Computed values

Calculations on adsorbed MoF6 on a fluorinated monoclinic HfO2 (-111) surface carrying 18.3 F atoms per nm² (coverage 0.76 per nm², intact) with r2SCAN+rVV10 (remark: not checked against measurements; the surface is metastable, as it has a lower form; a bond of the surface opens) yield an adsorption energy, negative when adsorption is favourable of -0.54 eV. Calculations on (1,3-cyclohexadiene)(methylcyclopentadienyl)iridium adsorbed on bare Cu(111) (coverage 0.67 per nm², intact) with r2SCAN+rVV10 (remark: this method missed its lab check) yield an adsorption energy, negative when adsorption is favourable of -0.94 eV. With rev-vdW-DF2//r2SCAN+rVV10, we obtain for atomic O adsorbed on dried amorphous SiO2, with strained, exposed Si and 1.4 free OH per nm² (coverage 0.69 per nm²) (remark: the same calculation in r2SCAN+rVV10 missed its lab check; one small patch, and a learned potential made the glass; the surface is metastable, as it has a lower form; a bond of the surface opens) an adsorption energy, negative when adsorption is favourable of -2.77 eV and an E(adsorbate/surface) − E(surface) − ½E(O2) of 0.31 eV. Calculations on MoBr4 adsorbed on Mo(110) already carrying 5.3 I adatoms per square nanometre (1.12 nm² cell) with rev-vdW-DF2 (remark: this method missed its lab check on clean surfaces; the layer rearranges into a higher form than its reference, and a lower one may exist) yield a surface binding energy of the adsorbate, Eb (negative if bound) of -3.20 eV. With CCSD(T)-corrected RPA+rSE//r2SCAN+rVV10, we obtain for HF adsorbate on Si(110) with a complete Si–H termination layer (coverage 0.80 per nm², intact) (remark: not checked against measurements) an adsorption energy, negative when adsorption is favourable of -0.09 eV. Calculations on adsorbed SiI3N(C(CH3)(NCH3))(CH3) on the Si-terminated CoSi2(111) surface with rev-vdW-DF2 (remark: this method missed its lab check; a lower, chelated state may have been missed) yield a surface binding energy of the adsorbate, Eb (negative if bound) of -0.73 eV and a formation energy with respect to gaseous CH4, NH3, SiH4, HI and H2 of 1.10 eV. With RPBE-D3//r2SCAN+rVV10, we obtain for Ta(NMe2)5 adsorbed on a free monolayer of MoS2, with one top S in 16 missing (coverage 0.72 per nm², intact) (remark: not checked against measurements; the gap nearly closes, so it's sensitive to the cell and method) an adsorption energy, negative when adsorption is favourable of -0.97 eV. With rev-vdW-DF2, we obtain for cyclo[CH(SiCl3)CHCHCHCH] adsorbed on Si-terminated NiSi2(111) (remark: this method missed its lab check) a surface binding energy of the adsorbate, Eb (negative if bound) of -1.49 eV and a ΔEf [HCl(g)/SiH4(g)/CH4(g)/H2(g) reference] of 1.95 eV. With HSE06-D3//r2SCAN+rVV10, we obtain for HNMe2 adsorbed on hydroxylated anatase TiO2(001), with 4.7 terminal OH per nm² (coverage 0.78 per nm², intact) (remark: not checked against measurements; the real surface's reconstruction is left out; at best metastable, as a reacted form is lower in r2SCAN+rVV10) an adsorption energy, negative when adsorption is favourable of -1.17 eV. Calculations on NH3/NiSi(111) with mixed Ni/Si termination with r2SCAN+rVV10//rev-vdW-DF2 (remark: the same calculation in rev-vdW-DF2 missed its lab check) yield a surface binding energy of the adsorbate, Eb (negative if bound) of -1.38 eV. With rev-vdW-DF2//r2SCAN+rVV10, we obtain for hexafluorobutadiene adsorbed on 4H-SiC(0001), with one OH on each top Si atom (coverage 1.02 per nm², intact) (remark: not checked against measurements; an idealized termination) an adsorption energy, negative when adsorption is favourable of -0.35 eV. With rev-vdW-DF2//r2SCAN+rVV10, we obtain for hydroxylated α-Al2O3(0001) (15.3 bridging OH per nm²) with adsorbed CrO2Cl2 (coverage 0.73 per nm², intact) (remark: not checked against measurements; the gap nearly closes, so it's sensitive to the cell and method) an adsorption energy, negative when adsorption is favourable of -0.47 eV. Calculations on SiMe3Cl adsorbed on Ru(0001), with a quarter layer of O in hcp hollows (2×2) (coverage 0.99 per nm², intact) with RPA@PBEsol//r2SCAN+rVV10 (remark: not checked against measurements; at best metastable, as a reacted form is lower in r2SCAN+rVV10) yield an adsorption energy, negative when adsorption is favourable of -0.75 eV. With RPBE-D3//r2SCAN+rVV10, we obtain for ZnCl2-adsorbed slab of hydroxylated β-Ga2O3(010) with 5.8 terminal OH and 5.8 bridging OH per nm² (coverage 0.73 per nm², intact) (remark: not checked against measurements; partly dissociated, with a bond stretched by over 18%) an adsorption energy, negative when adsorption is favourable of -1.57 eV. With HSE06-D3//r2SCAN+rVV10, we obtain for SiCl4 adsorbed on bare monoclinic WO3(001) (coverage 0.92 per nm², intact) (remark: not checked against measurements) an adsorption energy, negative when adsorption is favourable of -0.67 eV. With HSE06-D3//r2SCAN+rVV10, we obtain for PH3 on the Ge(100)-(2×1):Cl surface, one Cl on every dimer atom (coverage 0.78 per nm², intact) (remark: not checked against measurements) an adsorption energy, negative when adsorption is favourable of -0.19 eV. Calculations on cyclo-CH2CH2CH2CH2CH2CH2_ads at the Ni(111) surface with optB88-vdW//rev-vdW-DF2 (remark: the same calculation in rev-vdW-DF2 missed its lab check) yield a surface binding energy of the adsorbate, Eb (negative if bound) of -0.72 eV and a ΔE_form (ref. CH4(g) and H2(g)) of 3.10 eV. With r2SCAN+rVV10, we obtain for hexafluoroacetylacetone (enol) adsorbed on Ir(111), with a quarter layer of O in fcc hollows (2×2) (coverage 0.98 per nm², intact) (remark: not checked against measurements; a bond of the surface opens) an adsorption energy, negative when adsorption is favourable of -1.90 eV. With r2SCAN+rVV10, we obtain for BMe3 adsorbed on hydroxylated monoclinic ZrO2(-111), with 4.5 bridging OH per nm² (coverage 0.75 per nm², intact) (remark: not checked against measurements; a bond of the surface opens) an adsorption energy, negative when adsorption is favourable of -1.07 eV. With HSE06-D3//r2SCAN+rVV10, we obtain for BCl3 adsorbed on β-Si3N4(0001) with 6.0 F and 6.0 NH per nm² (coverage 0.67 per nm², intact) (remark: not checked against measurements) an adsorption energy, negative when adsorption is favourable of -0.42 eV. With RPBE//rev-vdW-DF2, we obtain for Al(C2H5)I2 on Al-terminated γ-TiAl(110) (remark: the same calculation in rev-vdW-DF2 missed its lab check; some starts fell apart, so it may be short-lived) a surface binding energy of the adsorbate, Eb (negative if bound) of -0.98 eV and a ΔEf [Al(s), CH4(g), HI(g), H2(g) reference] of -1.30 eV. With r2SCAN+rVV10, we obtain for EtSH adsorbed on bare C54-TiSi2(001) (coverage 0.64 per nm², intact) (remark: not checked against measurements; the thin slab distorts; the surface is metastable, as it has a lower form) an adsorption energy, negative when adsorption is favourable of -1.21 eV. Calculations on adsorbed PH3 on Al-terminated θ-CuAl2(001) with rev-vdW-DF2 (remark: this method missed its lab check) yield a surface binding energy of the adsorbate, Eb (negative if bound) of -0.52 eV. Calculations on CH2 adsorbed on bare TiN(100) (coverage 0.86 per nm², intact) with rev-vdW-DF2 (remark: the same calculation in r2SCAN+rVV10 missed its lab check) yield an adsorption energy, negative when adsorption is favourable of -3.22 eV.